{"compound": "tetragonal IrAl₈", "space_group": "No. 139", "system": "external pressure of 5 GPa", "method": "mBEEF", "theoretical band-gap energy [eV]": 0.00}